formula	space group	system	theory	average displacement of first-nearest-neighbor atoms away from the defect site [Å]	greatest distance moved by any host atom [Å]
SnSi4C5	I-4, #82	neutral point defect Sn_C (next to 4 Si), supercell of 40 atoms	r²SCAN	0.387	0.389
WNbSe2Te2	P3m1	neutral Nb-on-Te antisite (next to 3 Nb), 24-atom cell	PBE+D3(BJ)	-0.082	0.200